{"compound": "La2YSc", "space_group": "R3m", "method": "SevenNet-0 (machine-learned potential)", "remark": "without LO-TO splitting", "highest phonon wavenumber at q = 0 (without LO–TO splitting) [1/cm]": 87}
{"compound": "tetragonal Ta-Ru compound Ta4Ru", "space_group": "I4/m, no. 87", "method": "DFT (PBEsol)", "remark": "without LO-TO splitting", "highest phonon wavenumber at q = 0 (without LO–TO splitting) [1/cm]": 200}
{"compound": "orthorhombic GaIn3SSe3", "space_group": "Pmc2_1, no. 26", "method": "PET-OMat-S+D3(BJ) (machine-learned potential)", "remark": "without LO-TO splitting", "highest phonon wavenumber at q = 0 (without LO–TO splitting) [1/cm]": 284}
{"compound": "tetragonal Mg-Pt-Al compound MgPt2Al", "space_group": "P4/mmm, no. 123", "method": "PET-OMat-S (machine-learned potential)", "remark": "without LO-TO splitting", "highest phonon wavenumber at q = 0 (without LO–TO splitting) [1/cm]": 334}